| crystal | space group | method | result |
|---|---|---|---|
| GeNi8Sn2 | #71 | r²SCAN | interband ε2 (0.5 eV) 68; interband ε2 (0.75 eV) 44; interband ε2 (1 eV) 36; interband ε2 (1.25 eV) 27; interband ε2 (1.5 eV) 22; interband ε2 (2 eV) 14 |
| AgF4Sc | #65 | r²SCAN | volume 15 Å³ per atom |
| AlNi6Zr | #123 | r²SCAN | field gradient Vzz (Zr) 1.05 ×10²¹ V/m²; field gradient's asymmetry (Zr) 0.00; quadrupole coupling size (Zr) 4.46 MHz; highest NQR line (Zr) 1.34 MHz; field gradient Vzz (Al) -0.26 ×10²¹ V/m²; field gradient's asymmetry (Al) 0.00 |
| Ru2Ti3W | #123 | r²SCAN | elastic constant (C11) 372 GPa; elastic constant (C12) 157 GPa; elastic constant (C13) 140 GPa; elastic constant (C33) 363 GPa; elastic constant (C44) 91.3 GPa; elastic constant (C66) 86.6 GPa |
| B2 CuTi | - | r²SCAN | absorption of a small sphere in water (400 to 700 nm) 19 μm²/μm³; absorption of a small sphere in water (700 to 1350 nm) 8.5 μm²/μm³ |
| Mn5Pd4Pt | #47 | r²SCAN | mean Bader charge (Mn) 0.81 e; mean Bader charge (Pd) -0.75 e; mean Bader charge (Pt) -1.06 e |
| BiSbSr | #11 | r2SCAN+rVV10 | energy of formation -0.8 eV per atom |
| Bi4MgTe7 | #164 | r2SCAN+rVV10 | shear modulus 18.6 GPa; Young's modulus 46.6 GPa; Poisson ratio 0.25; density 7.22 g/cm³; hydrostatic bulk modulus 29.2 GPa; universal anisotropy index 1.1 |
| PdSn2Ti8 | #12 | r²SCAN | states at Fermi level with spin-orbit coupling 0.86 per eV per atom |
| PtTe | #63 | r²SCAN | width of hyperbolic range 0.00 eV; mean interband ε2 from 800 to 2500 nm 28 |
| MgPtSi | #62 | r²SCAN | nearest neighbours (Pt–Si) 2.41 Å; nearest neighbours (Mg–Si) 2.80 Å |
| FeNi4Pd | C2/m | r²SCAN | log moment slope with log volume 0.51; hydrostatic bulk modulus 204 GPa |